{"compound": "Co₁₀Ba₃O₁₇", "space_group": "R3̄m, rhombohedral", "method": "r²SCAN+U", "vibrational free energy (50 K) [meV/atom]": 65, "vibrational free energy (100 K) [meV/atom]": 63, "vibrational free energy (200 K) [meV/atom]": 55, "vibrational free energy (298 K) [meV/atom]": 38, "vibrational free energy (600 K) [meV/atom]": -47, "vibrational free energy (1000 K) [meV/atom]": -216}
{"compound": "Pt2Te", "space_group": "P63/mmc", "method": "r²SCAN", "vibrational free energy (50 K) [meV/atom]": 20, "vibrational free energy (100 K) [meV/atom]": 14, "vibrational free energy (200 K) [meV/atom]": -12, "vibrational free energy (298 K) [meV/atom]": -51, "vibrational free energy (600 K) [meV/atom]": -212, "vibrational free energy (1000 K) [meV/atom]": -486}
{"compound": "KZn2(BO3)Cl2", "space_group": "R32", "method": "r²SCAN", "vibrational free energy (50 K) [meV/atom]": 65, "vibrational free energy (100 K) [meV/atom]": 62, "vibrational free energy (200 K) [meV/atom]": 45, "vibrational free energy (298 K) [meV/atom]": 21, "vibrational free energy (600 K) [meV/atom]": -90, "vibrational free energy (1000 K) [meV/atom]": -292}
{"compound": "Al₂HgS₄", "space_group": "Fd3̄m, cubic", "method": "r²SCAN", "vibrational free energy (50 K) [meV/atom]": 44, "vibrational free energy (100 K) [meV/atom]": 41, "vibrational free energy (200 K) [meV/atom]": 27, "vibrational free energy (298 K) [meV/atom]": 4, "vibrational free energy (600 K) [meV/atom]": -108, "vibrational free energy (1000 K) [meV/atom]": -315}